- TiMoTe4 (C2/m, no. 12), uniaxially strained by -1% along [010]: DFT-LDA density of states within about 0.4 eV of the Fermi energy 0.733 states/eV per atom
- CoNi3Si8 (Cmmm), +0.5% biaxial strain in the (001) plane: DFT (PBEsol) density of states within about 0.4 eV of the Fermi energy 0.201 states/eV per atom, strain energy per atom 0.633 meV per atom, direction-averaged in-plane stress σ_ip (positive for tension) 1.588 GPa
- PtCdPb (F-43m, no. 216): DFT (PBE) density of states within about 0.4 eV of the Fermi energy 0.414 states/eV per atom
- CuInI4 (P-3m1, no. 164), +1.2% isotropic strain within the (0001) plane: PBE+D3(BJ) density of states within about 0.4 eV of the Fermi energy 0.807 states/eV per atom, strain energy per atom 1.263 meV per atom, direction-averaged in-plane stress σ_ip (positive for tension) 0.563 GPa
- HfZrTi2Se8 (Pmm2, no. 25): r2SCAN meta-GGA (remark: doubtful: the average over energy may be far from the value at the Fermi level itself, and can even change the other way) density of states within about 0.4 eV of the Fermi energy 0.246 states/eV per atom
- CuO, two-dimensional crystal, lattice fixed to that of SnO: DFT-LDA density of states within about 0.4 eV of the Fermi energy 0.472 states/eV per atom
- Ti3MoS8 (P-6m2): TPSS (remark: doubtful) density of states within about 0.4 eV of the Fermi energy 0.261 states/eV per atom
- Hf2Ru2AsP (P-6, no. 174), -1% isotropic strain within the (0001) plane: DFT-LDA density of states within about 0.4 eV of the Fermi energy 0.444 states/eV per atom, strain energy per atom 3.618 meV per atom, direction-averaged in-plane stress σ_ip (positive for tension) -3.858 GPa
- LuBa2Cu3O6 (P4/mmm): r2SCAN+D4 density of states within about 0.4 eV of the Fermi energy 0.323 states/eV per atom
- Ti5B2Si (I4/mcm), on the lattice of V5B2Si: DFT (PBEsol) density of states within about 0.4 eV of the Fermi energy 1.091 states/eV per atom
- Ru3NiSi8 (Pmmm, no. 47), lattice fixed to that of Co3NiSi8: DFT (PBE) density of states within about 0.4 eV of the Fermi energy 0.336 states/eV per atom
- CoNi2Al3 (P4/mmm, no. 123), -1% isotropic strain within the (001) plane: DFT-LDA density of states within about 0.4 eV of the Fermi energy 0.480 states/eV per atom, largest single-site spin moment (m_max) 0.000 Bohr magnetons, strain energy per atom 1.291 meV per atom, direction-averaged in-plane stress σ_ip (positive for tension) -1.988 GPa
- Hf5Nb2N7 (C2/m, no. 12): r2SCAN meta-GGA density of states within about 0.4 eV of the Fermi energy 0.256 states/eV per atom
- IrPt3Ni4Si8 (Pm, no. 6), uniaxially strained by +1.6% along [100]: DFT (PBEsol) density of states within about 0.4 eV of the Fermi energy 0.278 states/eV per atom, strain energy per atom 2.575 meV per atom, uniaxial stress (tension positive) 3.731 GPa
- Mn2NiPd (P4/mmm, no. 123): DFT (PBE) density of states within about 0.4 eV of the Fermi energy 0.673 states/eV per atom, largest single-site spin moment (m_max) 3.454 Bohr magnetons
- Co2PAs2Cl (P21), +2.4% shear strain between [001] and [010]: DFT (PBE) (remark: doubtful: the average over energy may be far from the value at the Fermi level itself, and can even change the other way) density of states within about 0.4 eV of the Fermi energy 0.341 states/eV per atom